Simulation summary

Sr₂Sc₂O₅ (space group #123), [100] axis strained uniaxially by -1%
functional: HSE
effective mass of electrons: 0.75 mₑ

CeAg₃As₂ (space group #164), constrained to the CeAg₃Sb₂ lattice
functional: rMS-RPBEl
density of states N(E) averaged over approximately EF ± 0.2 eV: 0.383 states/eV per atom
spin polarization P close to the Fermi level: 94.40 %
maximum spin magnetic moment on a single atom: 0.970 Bohr magnetons

Mo₃VS₃Se₅ (space group #156)
functional: r2SCAN+D3(BJ)
density of states N(E) averaged over approximately EF ± 0.4 eV: 0.203 states/eV per atom
spin polarization P close to the Fermi level: -17.14 %
maximum spin magnetic moment on a single atom: 1.021 Bohr magnetons

PdTe2Br6 (space group P-1)
functional: rVV10
computed bandgap: 0.83 eV

TaAs (space group #109), [100] axis strained uniaxially by -2%
functional: optPBE-vdW
computed bandgap: 0.00 eV

MgCuZn₂Se₄ (space group #121)
functional: GGA-PBEsol
formation enthalpy: -0.60 eV per atom

CaPd5 (space group F-43m), on the lattice of SrPd5
functional: HSE
computed bandgap: 0.00 eV

MgBe3Se4 (space group P-43m)
functional: mBEEF
V/N: 19.2 Å3/atom

Ti3Ni2Cu2Al (space group Pmm2)
functional: PET-OMat-S (machine-learned potential)
G_Hill: 57.52 GPa
VRH-averaged elastic modulus E: 151.3 GPa
Hill-averaged Poisson ratio: 0.315
polycrystalline longitudinal sound velocity: 5.816 km s⁻¹
polycrystalline transverse sound velocity: 3.022 km s⁻¹
θD from the mean sound velocity: 421.0 K

K2SrMnV2O8 (space group P-3m1)
functional: GGA-PBEsol
V/N: 13.9 Å3/atom

TiW3C2N2 (space group P3m1), on the lattice of CrW3C2N2
functional: AM05
density of states N(E) averaged over approximately EF ± 0.2 eV: 0.427 states/eV per atom
maximum spin magnetic moment on a single atom: 0.001 Bohr magnetons

Cs₂BaZn₂S₄ (space group #12)
functional: PBEsol+U
effective mass of electrons: 0.30 mₑ

Ti₄Mn₃Fe (space group #139), [001] axis strained uniaxially by -0.8%
functional: r²SCAN
lattice parameter along the a axis: 4.192 Å
lattice constant c: 23.45 Å
ρ_calc: 6.644 g/cm^3
average nearest-neighbor distance: 2.553 Å
shortest bond length from Ti to its first coordination sphere: 2.550 Å
longest Ti bond length in the first coordination shell: 2.568 Å

MnH₂ (space group #225)
functional: GGA-PBEsol
bulk modulus K: 140 GPa

MoAl₅ (space group #150)
functional: GGA-PBEsol
formation enthalpy: -0.24 eV per atom

HSbTe₂ (space group #12)
functional: SCAN
median optical transition energy E_med: 2.687 eV